{"formula": "Ta2WMn", "sg": "Pmma", "xc": "r2SCAN", "heat of formation [eV/atom]": -0.1}
{"formula": "Y-Rh-Al compound YRhAl₅", "sg": "P4/mmm", "xc": "vdW-DF3-opt2", "remark": "doubtful", "DOS near EF (about ±0.4 eV) [states/eV per atom]": 0.250}
{"formula": "Mg₂Cd₃S₄Te", "sg": "I4̄m2", "case": "substitutional Ga impurity at the Cd site (next to 4 S), 1 in 15", "xc": "HSE06", "remark": "doubtful", "total spin moment per cell [μ_B]": 0.250, "largest atomic spin magnetic moment [μ_B]": 0.051}
{"formula": "Hf₂NbWC₄ (hafnium niobium tungsten carbide)", "sg": "P1̄", "case": "substitutional Mo impurity at the Nb site, 1 in 4", "xc": "PBEsol", "DOS near EF (about ±0.4 eV) [states/eV per atom]": 0.299}
{"formula": "La-Sc-Cu compound LaScCu₄", "sg": "P6/mmm", "xc": "HISS", "calculated band gap [eV]": 0.0}
{"formula": "Ge2SbTeSe2", "sg": "Pm", "xc": "MACE-MPA-0 (machine-learned potential)", "remark": "doubtful: it includes the strain energy of another functional's geometry", "heat of formation [eV/atom]": -0.1}
{"formula": "Mo-Ir-Al compound MoIr₂Al₈", "sg": "Immm", "case": "neutral vacancy on the Mo sublattice, 44-atom cell", "xc": "HSE06", "DOS near EF (about ±0.4 eV) [states/eV per atom]": 0.167}
{"formula": "YCu6Ga6", "sg": "C2/m", "case": "Zn substituting for Ga (site 3 of 3), 1 in 12", "xc": "r2SCAN", "DOS near EF (about ±0.4 eV) [states/eV per atom]": 0.244}
{"formula": "Mg₃CuO₄ (magnesium copper oxide)", "sg": "Pm3̄m", "xc": "HSE06", "remark": "doubtful: it includes the strain energy of another functional's geometry", "heat of formation [eV/atom]": -2.2}
{"formula": "Ti3PdAl2", "sg": "Cmmm", "xc": "HISS", "DOS near EF (about ±0.4 eV) [states/eV per atom]": 0.644}
{"formula": "Co-Pt compound CoPt₅", "sg": "Amm2", "xc": "r2SCAN", "DOS near EF (about ±0.4 eV) [states/eV per atom]": 1.044, "spin polarization near the Fermi level [%]": -24.08, "largest atomic spin magnetic moment [μ_B]": 2.293}
{"formula": "Ag₂VPO₆", "sg": "C2/m", "xc": "HSE06", "calculated largest eigenvalue gap in the neighborhood of the Fermi level [eV]": 3.455, "calculated energy gap between occupied and unoccupied states [eV]": 3.455}
{"formula": "Rb2CaSn2Se4", "sg": "C2/m", "case": "(010) surface, 4.2 Å film", "xc": "PBEsol", "surface energy γ [J m-2]": 0.3}
{"formula": "CoNiB (cobalt nickel boride)", "sg": "Fdd2", "case": "substitutional Ga impurity at the Co site, 1 in 8", "xc": "LDA", "DOS near EF (about ±0.4 eV) [states/eV per atom]": 0.717}
{"formula": "Zn₆SeTe₅", "sg": "Pm", "case": "neutral antisite Zn on the Te sublattice (site 5 of 5), 24-atom cell, from the pure elements", "xc": "HSE06", "remark": "doubtful: it includes the strain energy of another functional's geometry", "ΔEf [eV]": 3.9}
{"formula": "Pt₂NiGe₄ (platinum nickel germanide)", "sg": "R3̄m", "xc": "MS-PBEl", "DOS near EF (about ±0.4 eV) [states/eV per atom]": 0.362}